Simulation summary

| Formula | System | Functional | Remark | log10(ν / s⁻¹) of the reaction out of the adsorbed state at 250 °C | log10 of the first-order rate constant for reaction of the adsorbed species, in s⁻¹, at 250 °C |
|---|---|---|---|---|---|
| bare (110) face of tungsten | reaction [C4H9S]* + Mo(NMe2)4 → NMe2* + [C4H9S]Mo(NMe2)3 (Mo(NMe2)4 = tetrakis(dimethylamido)molybdenum) at a full inhibitor layer of butanethiol (bound by BuSH → C4H9S* + ½ H2; 6.1 per nm²), supercell area 1.48 nm², p<sub>gas</sub> = 10 Pa | transition-state theory on r²SCAN+rVV10 | not checked against measurements; a structure isn't fully relaxed; an inhibitor lifts off the surface, over an unknown barrier; from a constrained structure, not a true saddle; its electronic state is in doubt; with estimated vibrations | 8.6 | -67.4 |